DFT results

Calculations on the (11-20) surface of PdAuBi6 (R-3) (3.5 Å film) with DFT (PBEsol) yield a work function of 4.4 eV.
Calculations on Pt₄Rh₃Ru₂(100) surface (C2/m) (21.8 Å slab) with r2SCAN meta-GGA yield a work function of 5.0 eV.
With AM05, we obtain for a film, in (112̄0) orientation, of ordered Ba₀.₅Sr₀.₅CuSi (about 8 Å thick, with lanthanum in place of the outermost barium) a work function of 3.1 eV.
With r2SCAN meta-GGA, we obtain for SnCoFeTi(110) surface (F4̄3m) (4.2 Å slab) (remark: doubtful) a work function of 4.3 eV.
Calculations on Mo₂TaCN₂(112̄0) surface (P6̄m2) (7.2 Å slab) with r2SCAN+SOC yield a work function of 4.5 eV.
Calculations on AlGa₂PtLa(100) surface (Imm2) (8.5 Å slab) with r2SCAN+SOC yield a work function of 3.9 eV.
With DFT (PBEsol), we obtain for FeLa₃C₃(001) surface (Cmcm) (10.9 Å slab) a work function of 2.8 eV.
With DFT-LDA, we obtain for UAsS(100) surface (P4/nmm) (9.5 Å slab) a work function of 3.9 eV.
With DFT (PBEsol), we obtain for PtLa₂Se(112̄0) surface (P6₃/mmc) (10.3 Å slab) a work function of 2.8 eV.
With r2SCAN meta-GGA, we obtain for NiCu₂AsS₄(100) surface (I4̄2m) (5.2 Å slab) a work function of 5.3 eV.
With DFT (PBEsol), we obtain for NbHg₂F₆(101̄0) surface (P3̄1m) (8.7 Å slab) a work function of 6.5 eV.
Calculations on RuNb₂(101̄0) surface (P3̄m1) (11.7 Å slab) with r2SCAN+SOC yield a work function of 3.9 eV.